DFT results

Ga1 In3 O6 (space group R-3, no. 148), Ce incorporated on the In sublattice (CeIn) by r²SCAN with HSE06 band edges (remark: further charges may be stable) -> emission width at 300 K (hole capture at charge 0) 0.53 eV
ErMoO4F (space group P21/c), Er vacancy by r²SCAN with HSE06 band edges -> emission width at 300 K (electron capture at charge -2) 0.79 eV
Al1 In7 P8 (space group F-43m, no. 216), O incorporated on the P sublattice (OP), at (0.88, 0.88, 0.88) on a 16e lattice site by r²SCAN+rVV10 with HSE06 band edges -> emission width at 300 K (hole capture at charge 0) 0.19 eV
Al2 La4 O9 (space group P21/c, no. 14), O monovacancy (VO), at (0.43, 0, 0.11) on a 4e lattice site by r²SCAN with HSE06 band edges (remark: further charges may be stable) -> emission width at 300 K (hole capture at charge +1) 0.57 eV
BaBi2B4O10 (space group P21/c), K on Ba's site by r²SCAN with HSE06 band edges (remark: further charges may be stable) -> emission width at 300 K (electron capture at charge 0) 0.77 eV
tetragonal Sr2MgMoO6, Sr monovacancy (VSr) by r²SCAN with HSE06 band edges (remark: further charges may be stable) -> emission width at 300 K (electron capture at charge -1) 0.62 eV
Lu2 O7 Si2 (space group C2/m, no. 12), Cl incorporated on the O sublattice (ClO), crystallographic position 8j, x/a = 0.24, y/b = 0.15, z/c = 0.22 by r²SCAN with HSE06 band edges -> emission width at 300 K (hole capture at charge -1) 0.78 eV
Ge1 Mg6 O8 (space group Fm-3m, no. 225), N incorporated on the O sublattice (NO), at (0.23, 0, 0) on a 24e lattice site by r²SCAN with HSE06 band edges -> emission width at 300 K (electron capture at charge 0) 0.78 eV